Relaxed structures from a DFT study of these cases:
- cleavage on the (101) plane of TiO2 (P42/mnm); rutile-type structure
- the (101) surface of TiO2 (P42/mnm); rutile-type structure, cut between atomic planes 0.97 Å apart, with O outermost on both sides

They can include metastable forms, forms that only their symmetry keeps from distorting, and reference structures, such as a clean host or a free molecule. Many lattices were held, and may come from another functional. Learned potentials proposed many of the starting structures, and made any amorphous part.

A slab (28 O and 14 Ti atoms), relaxed in r2SCAN with the first 10 atoms held:
42
Lattice="4.5968 0 0 0 5.4635 0 0 0 30.9" pbc="T T F"
O 3.196 1.854 13.703
O 3.699 4.586 13.703
O 0.898 0.633 14.674
O 1.401 3.365 14.674
Ti 2.298 1.812 15.43
Ti 0 4.544 15.43
O 3.196 0.259 16.187
O 3.699 2.99 16.187
O 1.401 1.769 17.158
O 0.898 4.501 17.158
O 1.156 0.848 7.159
O 1.142 3.58 7.159
Ti 1.783 2.212 8.182
Ti 0.515 4.944 8.182
O 3.535 2.185 8.792
O 3.36 4.916 8.792
O 1.181 0.842 9.634
O 1.118 3.574 9.634
Ti 4.434 2.297 10.413
Ti 2.461 5.029 10.413
O 3.631 0.732 11.251
O 3.264 3.463 11.251
O 0.923 2.187 12.147
O 1.375 4.919 12.147
Ti 0.071 0.592 12.944
Ti 2.227 3.324 12.944
Ti 2.37 0.3 17.917
Ti 4.525 3.032 17.917
O 3.674 1.436 18.714
O 3.222 4.168 18.714
O 1.333 0.161 19.61
O 0.966 2.892 19.61
Ti 0.163 1.326 20.448
Ti 2.135 4.058 20.448
O 3.479 0.05 21.227
O 3.416 2.781 21.227
O 1.062 1.439 22.069
O 1.236 4.171 22.069
Ti 2.814 1.412 22.679
Ti 4.082 4.144 22.679
O 3.454 0.044 23.702
O 3.441 2.776 23.702

A slab (28 O and 14 Ti atoms), relaxed in r2SCAN with the first 10 atoms held:
42
Lattice="4.5968 0 0 0 5.4635 0 0 0 28.9" pbc="T T F"
O 3.196 1.854 12.733
O 3.699 4.586 12.733
O 0.898 0.633 13.703
O 1.401 3.365 13.703
Ti 2.298 1.812 14.46
Ti 0 4.544 14.46
O 3.196 0.259 15.217
O 3.699 2.99 15.217
O 1.401 1.769 16.187
O 0.898 4.501 16.187
O 1.306 2.667 6.287
O 0.991 5.399 6.287
Ti 2.071 1.246 7.085
Ti 0.225 3.978 7.084
O 3.686 2.298 7.739
O 3.208 5.03 7.738
O 1.38 1.101 8.761
O 0.918 3.833 8.759
Ti 4.475 2.228 9.439
Ti 2.415 4.96 9.438
O 3.697 0.709 10.241
O 3.197 3.441 10.24
O 0.885 2.232 11.208
O 1.413 4.964 11.205
Ti 0.031 0.728 11.997
Ti 2.247 3.46 11.988
Ti 2.326 0.127 16.922
Ti 4.555 2.858 16.928
O 3.713 1.387 17.717
O 3.183 4.119 17.716
O 1.4 0.177 18.681
O 0.901 2.909 18.681
Ti 0.123 1.391 19.487
Ti 2.181 4.123 19.485
O 3.219 2.518 20.165
O 3.681 5.249 20.166
O 0.914 1.321 21.186
O 1.39 4.053 21.186
Ti 2.529 2.374 21.841
Ti 4.374 5.105 21.841
O 3.294 0.953 22.639
O 3.608 3.684 22.639

A slab (56 O and 28 Ti atoms), relaxed in r2SCAN with the first 20 atoms held:
84
Lattice="0 5.4635 0 -9.1937 0 0 0 0 28.9" pbc="T T F"
O -5.998 1.854 12.733
O -1.401 1.854 12.733
O -5.495 4.586 12.733
O -0.898 4.586 12.733
O -8.296 0.633 13.703
O -3.699 0.633 13.703
O -7.793 3.365 13.703
O -3.196 3.365 13.703
Ti -6.895 1.812 14.46
Ti -2.299 1.812 14.46
Ti -4.597 4.543 14.46
Ti 0 4.543 14.46
O -5.998 0.258 15.217
O -1.401 0.258 15.217
O -5.495 2.99 15.217
O -0.898 2.99 15.217
O -7.793 1.769 16.188
O -3.196 1.769 16.188
O -8.296 4.501 16.188
O -3.699 4.501 16.188
O -7.883 2.678 6.286
O -3.286 2.678 6.286
O -8.206 5.41 6.286
O -3.609 5.41 6.286
Ti -7.123 1.252 7.083
Ti -2.526 1.252 7.083
Ti -8.966 3.984 7.083
Ti -4.369 3.984 7.083
O -5.506 2.307 7.736
O -0.909 2.307 7.736
O -5.986 5.038 7.736
O -1.389 5.038 7.736
O -7.812 1.111 8.759
O -3.215 1.111 8.759
O -8.277 3.843 8.759
O -3.68 3.843 8.759
Ti -4.717 2.235 9.436
Ti -0.121 2.235 9.436
Ti -6.775 4.967 9.436
Ti -2.178 4.967 9.436
O -5.495 0.717 10.24
O -0.898 0.717 10.24
O -5.997 3.449 10.24
O -1.4 3.449 10.24
O -8.311 2.24 11.206
O -3.714 2.24 11.206
O -7.779 4.972 11.206
O -3.182 4.972 11.206
Ti -9.16 0.772 11.997
Ti -4.563 0.772 11.997
Ti -6.93 3.503 11.997
Ti -2.333 3.503 11.997
Ti -6.861 0.12 16.924
Ti -2.264 0.12 16.924
Ti -4.631 2.852 16.924
Ti -0.034 2.852 16.924
O -5.48 1.383 17.715
O -0.883 1.383 17.715
O -6.012 4.115 17.715
O -1.415 4.115 17.715
O -7.794 0.174 18.681
O -3.197 0.174 18.681
O -8.295 2.906 18.681
O -3.699 2.906 18.681
Ti -9.073 1.388 19.485
Ti -4.476 1.388 19.485
Ti -7.016 4.12 19.485
Ti -2.419 4.12 19.485
O -5.979 2.512 20.162
O -1.382 2.512 20.162
O -5.513 5.244 20.162
O -0.917 5.244 20.162
O -8.285 1.317 21.185
O -3.688 1.317 21.185
O -7.805 4.048 21.185
O -3.208 4.048 21.185
Ti -6.668 2.371 21.838
Ti -2.071 2.371 21.838
Ti -4.824 5.103 21.838
Ti -0.228 5.103 21.838
O -5.908 0.945 22.635
O -1.311 0.945 22.635
O -5.584 3.677 22.635
O -0.988 3.677 22.635

A slab (56 O and 28 Ti atoms), relaxed in r2SCAN with the first 20 atoms held:
84
Lattice="0 5.4635 0 -9.1937 0 0 0 0 30.9" pbc="T T F"
O -5.998 1.854 13.703
O -1.401 1.854 13.703
O -5.495 4.586 13.703
O -0.898 4.586 13.703
O -8.296 0.633 14.674
O -3.699 0.633 14.674
O -7.793 3.365 14.674
O -3.196 3.365 14.674
Ti -6.895 1.812 15.43
Ti -2.299 1.812 15.43
Ti -4.597 4.544 15.43
Ti 0 4.544 15.43
O -5.998 0.259 16.187
O -1.401 0.259 16.187
O -5.495 2.99 16.187
O -0.898 2.99 16.187
O -7.793 1.769 17.158
O -3.196 1.769 17.158
O -8.296 4.501 17.158
O -3.699 4.501 17.158
O -1.578 2.444 6.426
O -0.72 5.176 6.426
O -3.518 0.279 7.247
O -7.974 3.011 7.247
Ti -1.72 0.838 7.375
Ti -0.579 3.57 7.375
Ti -4.505 0.196 8.707
O -0.919 2.07 8.749
Ti -6.987 2.927 8.707
O -1.38 4.802 8.749
O -5.35 1.944 8.79
O -6.142 4.676 8.79
O -7.743 1.312 9.705
O -3.749 4.044 9.705
O -3.241 1.069 9.831
O -8.252 3.801 9.831
Ti -0.146 2.311 10.406
Ti -2.152 5.042 10.406
Ti -4.461 2.55 10.511
Ti -7.031 5.282 10.511
O -5.481 0.649 11.176
O -0.846 0.692 11.213
O -6.011 3.381 11.176
O -1.452 3.424 11.213
O -8.315 2.248 12.219
O -3.71 2.255 12.211
O -7.782 4.987 12.211
O -3.177 4.98 12.219
Ti -4.597 0.651 12.912
Ti -6.895 3.383 12.912
Ti -9.183 0.776 12.995
Ti -2.309 3.508 12.995
Ti -6.861 0.116 17.894
Ti -2.266 0.117 17.897
Ti -4.631 2.848 17.894
Ti -0.033 2.849 17.897
O -5.48 1.384 18.685
O -0.884 1.384 18.684
O -6.012 4.115 18.685
O -1.415 4.116 18.684
O -7.794 0.174 19.651
O -3.197 0.174 19.651
O -8.295 2.906 19.651
O -3.698 2.906 19.651
Ti -9.072 1.387 20.458
Ti -4.476 1.388 20.457
Ti -7.016 4.12 20.457
Ti -2.42 4.118 20.458
O -5.978 2.515 21.134
O -1.382 2.514 21.134
O -5.514 5.247 21.134
O -0.917 5.246 21.134
O -8.285 1.315 22.156
O -3.689 1.315 22.156
O -7.804 4.047 22.156
O -3.207 4.047 22.156
Ti -6.666 2.379 22.811
Ti -2.069 2.377 22.811
Ti -4.826 5.111 22.811
Ti -0.229 5.109 22.811
O -5.911 0.945 23.605
O -1.313 0.944 23.605
O -5.581 3.677 23.605
O -0.985 3.676 23.605

A slab (56 O and 28 Ti atoms), relaxed in r2SCAN with the first 20 atoms held:
84
Lattice="0 5.4635 0 -9.1937 0 0 0 0 28.9" pbc="T T F"
O -5.997 1.854 12.733
O -1.401 1.854 12.733
O -5.495 4.586 12.733
O -0.898 4.586 12.733
O -8.296 0.633 13.703
O -3.699 0.633 13.703
O -7.793 3.365 13.703
O -3.196 3.365 13.703
Ti -6.895 1.812 14.46
Ti -2.298 1.812 14.46
Ti -4.597 4.543 14.46
Ti 0 4.543 14.46
O -5.997 0.258 15.217
O -1.401 0.258 15.217
O -5.495 2.99 15.217
O -0.898 2.99 15.217
O -7.793 1.769 16.188
O -3.196 1.769 16.188
O -8.296 4.501 16.188
O -3.699 4.501 16.188
O -5.512 5.129 5.461
O -6.433 2.367 5.562
O -8.201 5.269 6.18
O -3.535 3.08 6.253
Ti -6.541 0.711 6.443
Ti -5.354 3.512 6.414
O -0.661 2.657 7.579
Ti -9.037 4.577 7.581
Ti -2.488 3.041 7.683
O -5.621 2.043 7.846
O -6.037 4.777 7.805
O -1.643 4.916 7.813
O -8.176 0.69 8.644
O -3.11 1.446 8.685
O -8.079 3.654 8.903
O -3.692 3.905 8.861
Ti -4.781 2.363 9.434
Ti -9.175 2.238 9.483
Ti -6.822 5.093 9.485
Ti -2.504 5.37 9.515
O -5.483 0.735 10.235
O -1.406 3.36 10.182
O -0.979 0.688 10.282
O -5.962 3.497 10.313
O -8.268 2.18 11.149
O -3.693 2.217 11.236
O -7.801 4.959 11.24
O -3.209 4.975 11.237
Ti -2.289 3.39 11.877
Ti -0.014 0.672 12.002
Ti -4.585 0.767 12.029
Ti -6.901 3.494 12.005
Ti -2.293 0.129 16.915
Ti -4.609 2.856 16.892
Ti -9.18 2.951 16.919
Ti -6.904 0.233 17.044
O -5.501 1.407 17.685
O -5.984 4.111 17.683
O -1.393 4.127 17.681
O -0.926 1.443 17.771
O -3.232 0.126 18.608
O -8.215 2.935 18.639
O -7.787 0.263 18.739
O -3.711 2.888 18.686
Ti -0.019 1.385 19.437
Ti -6.69 3.717 19.406
Ti -2.371 3.993 19.435
Ti -4.412 1.26 19.487
O -1.114 5.433 20.018
O -5.501 5.181 20.06
O -6.084 2.177 20.236
O -1.018 2.933 20.277
O -3.572 1.58 21.075
O -7.55 4.171 21.108
O -3.157 4.31 21.116
Ti -6.706 0.583 21.237
O -8.532 0.966 21.342
Ti -0.157 4.51 21.34
Ti -3.84 0.111 22.507
Ti -2.653 2.912 22.478
O -5.658 0.543 22.668
O -0.992 3.818 22.74
O -2.761 1.256 23.359
O -3.682 3.957 23.46

A slab (56 O and 28 Ti atoms), relaxed in r2SCAN with the first 20 atoms held:
84
Lattice="0 5.4635 0 -9.1937 0 0 0 0 28.9" pbc="T T F"
O -5.998 1.853 12.733
O -1.401 1.853 12.733
O -5.495 4.585 12.733
O -0.898 4.585 12.733
O -8.296 0.632 13.703
O -3.699 0.632 13.703
O -7.793 3.364 13.703
O -3.197 3.364 13.703
Ti -6.896 1.811 14.46
Ti -2.299 1.811 14.46
Ti -4.597 4.542 14.46
Ti 0 4.542 14.46
O -5.998 0.257 15.217
O -1.401 0.257 15.217
O -5.495 2.989 15.217
O -0.898 2.989 15.217
O -7.793 1.768 16.188
O -3.197 1.768 16.188
O -8.296 4.5 16.188
O -3.699 4.5 16.188
O -1.577 2.442 5.454
O -0.722 5.174 5.454
O -3.518 0.276 6.278
O -7.974 3.008 6.278
Ti -1.721 0.837 6.401
Ti -0.578 3.569 6.401
Ti -4.506 0.192 7.737
Ti -6.987 2.924 7.737
O -5.35 1.941 7.821
O -0.92 2.069 7.777
O -6.143 4.674 7.822
O -1.379 4.801 7.777
O -7.744 1.31 8.735
O -3.749 4.041 8.735
O -3.242 1.067 8.862
O -8.252 3.798 8.862
Ti -0.148 2.309 9.432
Ti -2.151 5.039 9.434
Ti -4.459 2.546 9.54
Ti -7.031 5.28 9.541
O -5.482 0.646 10.206
O -0.846 0.69 10.243
O -6.012 3.378 10.207
O -1.454 3.421 10.243
O -8.315 2.246 11.25
O -3.711 2.254 11.242
O -7.782 4.985 11.242
O -3.177 4.979 11.249
Ti -4.599 0.652 11.944
Ti -6.897 3.382 11.937
Ti -9.186 0.776 12.024
Ti -2.312 3.509 12.024
Ti -6.882 0.112 16.896
Ti -0.008 2.846 16.897
Ti -2.297 0.239 16.984
Ti -4.595 2.97 16.977
O -5.483 1.367 17.679
O -0.879 1.375 17.671
O -6.018 4.105 17.672
O -1.412 4.1 17.679
O -7.741 0.2 18.678
O -3.183 0.243 18.714
O -8.348 2.931 18.678
O -3.713 2.975 18.714
Ti -4.735 1.075 19.38
Ti -2.163 3.805 19.379
Ti -9.047 1.313 19.489
Ti -7.043 4.046 19.487
O -5.953 2.554 20.059
O -0.942 5.286 20.059
O -1.45 2.311 20.186
O -5.445 5.044 20.186
O -8.274 1.552 21.144
O -3.844 1.68 21.1
O -7.815 4.284 21.143
O -3.051 4.411 21.099
Ti -2.207 0.697 21.184
Ti -4.689 3.429 21.184
Ti -8.616 0.052 22.52
Ti -7.474 2.784 22.52
O -1.22 0.613 22.643
O -5.676 3.345 22.643
O -7.617 1.179 23.467
O -8.473 3.911 23.467
